TASK run on H-decorated V_O near the interface between amorphous Al2O3 and the (-201) face of β-Ga2O3, site 3.3 Å deep in the β-Ga2O3 layer from interface 1 (remark: one site in one model; shallow levels aren't counted; the passivant doesn't stay bonded at the defect) finished: stable charge with the Fermi level at the VBM of β-Ga2O3 = 3 e, thermodynamically stable charge state with Fermi level at the conduction band edge of β-Ga2O3 = 1 e
HISS run on interstitial H near the amorphous SiO2/β-Ga2O3(010) interface, 2.1 Å into the β-Ga2O3 from interface 2, bonded to 1 O at charge +1, bonded to 1 O at charge -1 (remark: one site in one model; shallow levels aren't counted; the H stays a proton, with its electrons on the stack's own atoms) finished: stable charge with the Fermi level at the VBM of β-Ga2O3 = 1 e, thermodynamically stable charge state with Fermi level at the conduction band edge of β-Ga2O3 = -1 e